Compound, Symmetry, System, Theory, Surface energy γ̄ (mean of top and bottom surfaces) [J/m²], Average isotropic surface stress (positive = tensile) [N/m]
C15 Ni2La, -, "(111) surface plane, top layer half a plane of La, then Ni and, on the other side, top layer half a plane of La, then 3 Ni", r²SCAN, 1.08, 2.4
Ta6CN2, P-31m, "(10-11) surface, ending in Ta over Ta, Ta and N and, on the other side, ending in Ta over N, Ta and C", r²SCAN, 3.01, 0.7
ZnAu2AgMg2Sc2, P-4m2, "(100) surface plane, top layer ScMgAgAu, then ScMgAuZn and, on the other side, top layer ScMgAuZn, then ScMgAgAu", r²SCAN, 1.18, 1.0
Al2GaCu3Se6, C2, "(001) surface plane, top layer CuAlSe2, then CuGaSe2, CuAlSe2 and CuAlSe2 and, on the other side, top layer CuGaSe2, then CuAlSe2 and CuAlSe2", r²SCAN, 0.45, 0.5
SnZnCu2Te3Se, Cm, "(110) surface plane, top layer half a plane of Te, then Zn and, on the other side, top layer half a plane of Te, then Cu", r2SCAN+rVV10, 0.63, 0.5
ScMg3Au2, Pmc21, "(001) surface, ending in half a plane of Mg over Sc and, on the other side, ending in half a plane of Mg over Mg and Au", r²SCAN, 1.06, 1.3
MgN3O9, Cc, "(100) surface plane, top layer O, then N", r²SCAN, 0.10, 0.2
Ga4Au2YCa, Amm2, "(100) surface plane, top layer CaAu, then Ga and, on the other side, top layer Ga, then Ga and YAu", r²SCAN, 1.18, 0.4